Na2ThAg2Se4 in C2/m, Cd-for-Na substitution (Cd_Na), 1 of 8 replaced / r²SCAN+rVV10 / total spin moment m_s of the cell: 0.926 Bohr magnetons / max. atomic spin moment m_s: 0.266 Bohr magnetons
Mg2Zn4S5Se in Cm, In-for-Zn substitution (In_Zn) (site 2 of 4), 1 of 12 replaced / mTASK (remark: doubtful) / total spin moment m_s of the cell: 1 Bohr magnetons
MgSnN2 in I-42d, Ga substituting for Sn, 1 in 8 / HSE06 hybrid DFT (remark: doubtful) / total spin moment m_s of the cell: 1 Bohr magnetons
Zr2TiGeO8 in C2/m, neutral Zr-site vacancy (V_Zr), 36-atom supercell / vdW-DF-cx / total spin moment m_s of the cell: 1.918 Bohr magnetons / max. atomic spin moment m_s: 0.465 Bohr magnetons
MgCd5STe5 in P3m1, neutral Cd-site vacancy (V_Cd) (site 2 of 5), 36-atom supercell / r2SCAN meta-GGA (remark: doubtful) / total spin moment m_s of the cell: 0.222 Bohr magnetons / max. atomic spin moment m_s: 0.047 Bohr magnetons
SiN2 in Pa-3, Bi-for-Si substitution (Bi_Si), 1 of 16 replaced / rVV10 / total spin moment m_s of the cell: 0.998 Bohr magnetons / max. atomic spin moment m_s: 0.179 Bohr magnetons
YTiSi2O7 in C2, neutral native Ti interstitial (Ti_i), 33-atom supercell / PBEsol+U / total spin moment m_s of the cell: 5 Bohr magnetons / max. atomic spin moment m_s: 1.356 Bohr magnetons
C6NH6Br3 in P21/m, S-for-Br substitution (S_Br) (site 1 of 3), 1 of 6 replaced / r²SCAN+D3(BJ) / total spin moment m_s of the cell: 0.999 Bohr magnetons / max. atomic spin moment m_s: 0.379 Bohr magnetons
In5AlP4Sb2 in Pmm2, neutral Sb-on-In antisite (Sb_In) (next to 3 P and 1 Sb), 24-atom supercell / SOGGA (remark: doubtful) / total spin moment m_s of the cell: 0.175 Bohr magnetons / max. atomic spin moment m_s: 0.022 Bohr magnetons
Mg2Cd2SeTe3 in C2, As-for-Te substitution (As_Te) (site 2 of 3), 1 of 12 replaced / r2SCAN meta-GGA / total spin moment m_s of the cell: 1 Bohr magnetons / max. atomic spin moment m_s: 0.368 Bohr magnetons
SnClBr in Pnma, neutral native Cl interstitial (Cl_i), 24-atom supercell / optB86b-vdW (remark: doubtful) / total spin moment m_s of the cell: 0.333 Bohr magnetons / max. atomic spin moment m_s: 0.082 Bohr magnetons
lanthanum cobaltite in Pnma, Cl-for-O substitution (Cl_O) (site 1 of 2), 8.33% Cl-doped / HISS / total spin moment m_s of the cell: 5 Bohr magnetons / max. atomic spin moment m_s: 2.358 Bohr magnetons
Mg2TiO4 in P4122, As substituting for Mg (6-fold site), 1 in 8 / DFT (PBEsol) / total spin moment m_s of the cell: 1 Bohr magnetons / max. atomic spin moment m_s: 0.319 Bohr magnetons
chalcopyrite silver aluminium sulfide, Sb-for-S substitution (Sb_S), 1 of 16 replaced / DFT (PBEsol) / total spin moment m_s of the cell: 0.998 Bohr magnetons / max. atomic spin moment m_s: 0.216 Bohr magnetons
alpha-bismuth ferrite, Si-for-Fe substitution (Si_Fe), 1 of 6 replaced / r2SCAN meta-GGA / total spin moment m_s of the cell: 4 Bohr magnetons / max. atomic spin moment m_s: 3.882 Bohr magnetons
Ga3AlP4 in P-1, neutral native P interstitial (P_i), 32-atom supercell / DFT (PBEsol) (remark: doubtful) / total spin moment m_s of the cell: 0.310 Bohr magnetons / max. atomic spin moment m_s: 0.068 Bohr magnetons
LaCu2InO4 in P-3m1, neutral Cu-on-La antisite (Cu_La), 32-atom supercell / PBEsol+SOC / total spin moment m_s of the cell: 1.99 Bohr magnetons / max. atomic spin moment m_s: 0.715 Bohr magnetons / highest atom-resolved orbital moment m_L in absolute value: 0.084 Bohr magnetons
CaGaAlS4 in C2/c, Co-for-Ga substitution (Co_Ga), 1 of 6 replaced / r²SCAN+rVV10 / total spin moment m_s of the cell: 4 Bohr magnetons / max. atomic spin moment m_s: 2.572 Bohr magnetons
rocksaline MgMoN2, Au-for-Mo substitution (Au_Mo), 1 of 8 replaced / r2SCAN meta-GGA (remark: doubtful) / total spin moment m_s of the cell: 0.250 Bohr magnetons / max. atomic spin moment m_s: 0.057 Bohr magnetons
disilicon dinitride oxide in Cmc21, Co-for-Si substitution (Co_Si), 1 of 16 replaced / DFT (PBEsol) / total spin moment m_s of the cell: 5 Bohr magnetons / max. atomic spin moment m_s: 2.795 Bohr magnetons
CuAuF5 in C2/c, Cr-for-Cu substitution (Cr_Cu), 1 of 4 replaced / r²SCAN+rVV10 / total spin moment m_s of the cell: 5 Bohr magnetons / max. atomic spin moment m_s: 2.513 Bohr magnetons
perovskite yttrium scandate, Cd-for-Sc substitution (Cd_Sc), 1 of 8 replaced / r²SCAN+D3(BJ)-ATM / total spin moment m_s of the cell: 1 Bohr magnetons / max. atomic spin moment m_s: 0.165 Bohr magnetons
barium indate in P4/mmm, Ge-for-In substitution (Ge_In), 25% Ge-doped / HSE06 hybrid DFT (remark: doubtful) / total spin moment m_s of the cell: 0.500 Bohr magnetons / max. atomic spin moment m_s: 0.048 Bohr magnetons
wolframite-type magnesium molybdate, Si-for-Mg substitution (Si_Mg), 25% Si-doped / LDA (VWN) (remark: doubtful: a missing or small moment may come from starting with too little spin, or none) / total spin moment m_s of the cell: 0.001 Bohr magnetons / max. atomic spin moment m_s: 0.000 Bohr magnetons